- bare Ge(100) slab with p(2×2) dimer buckling, surface Ge atom (bonded to 2 Ge, and to N of the adsorbate; 0.7 Å below the adsorbate-free surface's top heavy atom) beside reacted NH (inserted into a surface Ge-Ge bond), at a coverage of 0.78/nm²: r2SCAN+rVV10 (remark: other products may be lower) shortest Ge–Ge bond length 2.43 Å, longest Ge–Ge bond length 2.44 Å, Ge(surface)-N(adsorbate) bond distance 1.81 Å